First-principles data

Within HSE06//r²SCAN+rVV10, the removal of one surface atom as CF4(g) on initially bare 4H-SiC(11-20), after adsorbing 11.2 F per nm² (1.07 nm² cell) (remark: not checked against measurements; a rebuilt layer, which a real surface needn't reach; an upper bound) is found to have a removal energy (at the easiest site found, with any ligands taken from the surface) of 8.66 eV.

Within RPBE//r²SCAN+rVV10, the removal of one surface atom as GeF2(g) on partially F-substituted Ge(100)-(2×1):H (one H per dimer atom, 6.3 H nm⁻² exchanged for F) (1.28 nm² supercell) (remark: not checked against measurements; an upper bound) is found to have a removal energy (at the easiest site found, with any ligands taken from the surface) of 1.34 eV.